Calculated properties

With BEEF-vdW, we obtain for a substitutional Br impurity at the Te site (6-fold site) in a sheet of VTe5 (1 in 30) a density of electronic states g(E) within roughly 0.4 eV on either side of the Fermi level of 0.403 states/eV per atom, a spin polarization P close to the Fermi level of 45.17 %, a total spin magnetic moment of the cell of 6.372 μB and a largest single-site spin moment (m_max) of 1.356 μB.

With r²SCAN, we obtain for the (100) surface plane of monoclinic Ag4In5 [C2/m] (15.0 Å film) a surface energy γ of 0.61 J m⁻².

With HISS, we obtain for the (11-20) surface of Ti2NbMoC4 [R-3m] (7.7 Å film) (remark: doubtful: it includes the strain energy of another functional's geometry) a surface energy γ of 3.59 J m⁻².

Calculations on the (110) surface of Sc3Pd2Zn [P4/mmm] (7.0 Å film) with HSE06 yield an E_vac − E_F of 3.58 eV.

With rVV10, we obtain for a free-standing 2D crystal of orthorhombic LaI3 [Cmcm] (1 layer) an E_form of -1.84 eV/atom.

With PET-OMAD-S (machine-learned potential), we obtain for the (100) surface plane of orthorhombic ordered CdS0.5Se0.5 [Pmmn] (9.7 Å film) a surface energy γ of 0.67 J m⁻².

With LDA, we obtain for the (110) surface of Ag2SnTiS4 [Pmn21] (10.5 Å film) an ionization energy of 5.70 eV.

With PBEsol, we obtain for the (001) surface plane of orthorhombic Zr5C4N [Immm] (16.4 Å film) a calculated bandgap of 0.00 eV.

With HSE06, we obtain for a (100) slab of Zr2Ge (about 8 Å thick, with Si for the outermost Ge) a calculated bandgap of 0.00 eV.

Calculations on Fe3WB4 [Pc] with r²SCAN yield an E_form of -0.22 eV/atom.

Calculations on rhombohedral Hf4Zr3C7 [R-3m] with r2SCAN+SOC yield a density of electronic states g(E) within roughly 0.4 eV on either side of the Fermi level of 0.130 states/eV per atom.

With rMS-RPBEl, we obtain for a neutral As vacancy (site 1 of 2) in In4As3Sb [I-42m] (32-atom cell, from the pure elements) (remark: doubtful: it includes the strain energy of another functional's geometry) a defect formation enthalpy ΔH_f of 2.33 eV.

Calculations on monoclinic Ga6P5Sb [Cm] with PBEsol yield an E_form of -0.21 eV/atom.

Calculations on cubic Rh3Sn [Pm-3m] with HSE06 (remark: doubtful: it includes the strain energy of another functional's geometry) yield an E_form of -0.41 eV/atom.

With r²SCAN, we obtain for a substitutional Sn impurity at the Ga site (site 4 of 4) in triclinic ordered Ga0.7Al0.3 [P-1] (1 in 28) (remark: doubtful: the cells may differ in a second way, such as a distortion that only some of them made, so their differences needn't come from the stated change) a density of electronic states g(E) within roughly 0.4 eV on either side of the Fermi level of 0.347 states/eV per atom.

With WC, we obtain for a neutral Au-on-Fe antisite in Sc2FeAu [P4/mmm] (32-atom cell) a density of electronic states g(E) within roughly 0.4 eV on either side of the Fermi level of 0.673 states/eV per atom.

With PBEsol, we obtain for the (010) surface plane of monoclinic ZnBi2F8 [C2/m] (7.3 Å film) an ionization energy of 7.68 eV.

Calculations on tetragonal PdAgZn2 [P4/mmm] with PBEsol yield a density of electronic states g(E) within roughly 0.4 eV on either side of the Fermi level of 0.319 states/eV per atom.

Calculations on orthorhombic ZrNi6Pt2 [Immm] with SevenNet-0 (machine-learned potential) yield a V/N of 12.9 Å3/atom.

Calculations on a neutral Sc vacancy in Sc6In2N [Fm-3m] (36-atom cell) with BEEF-vdW yield a density of electronic states g(E) within roughly 0.4 eV on either side of the Fermi level of 0.902 states/eV per atom.

Calculations on the (100) surface plane of tetragonal Tl2ZnSiTe4 [I-42m] (16.7 Å film) with LDA yield a calculated bandgap of 0.59 eV.

With r²SCAN, we obtain for a neutral Ag-on-Sr antisite defect (4-fold site) in rhombohedral Sr3Ag2 [R-3] (30-atom cell) a density of electronic states g(E) within roughly 0.4 eV on either side of the Fermi level of 0.668 states/eV per atom.

With OFR2, we obtain for orthorhombic In2SiO [Fdd2] (remark: doubtful: the average over energy may be far from the value at the Fermi level itself, and can even change the other way) a density of electronic states g(E) within roughly 0.4 eV on either side of the Fermi level of 0.142 states/eV per atom.

Calculations on hexagonal Ti6Ga2As [P-62m] with WC (remark: doubtful: it includes the strain energy of another functional's geometry) yield an E_form of -0.58 eV/atom.